DFT results

w-aluminum nitride, technetium incorporated on the aluminum sublattice (Tc(Al)), charge +2, spin 1, about C3v symmetry, nucleus: N with 1 Tc at 1.94 Å and 3 Al at 1.96 Å, 1.94 Å from the atom with the most spin by HSE06 -> isotropic ¹⁴N hyperfine coupling a -0.95 MHz, axial ¹⁴N hyperfine coupling b (A∥ = a + 2b) -1.87 MHz, quadrupole coupling eQVzz/h of ¹⁴N 1.50 MHz, field-gradient asymmetry η 0.00, net spin on the atom (in its Voronoi cell) 0.105 electrons, net p spin on the atom (in its PAW sphere) 0.055 electrons